Calculated properties

r2SCAN on r2SCAN+rVV10 geometries gives a free-standing (110) film of 6 cation layers cut from tetragonal (P42/nmc) HfO2 (indexed on a 3.6 × 3.6 × 5.2 Å cell, with 1 HCl taken up on each face per 26 Å² cell) (remark: not checked against measurements; the film left that phase as it relaxed, and what it became depends on the search) an excess energy per surface area (mean of both faces, relative to the crystal and free HCl at 0 K) of 0.109 J/m² and an energy relative to the bulk monoclinic (P21/c) phase and free HCl at 0 K of 177.1 meV per cation.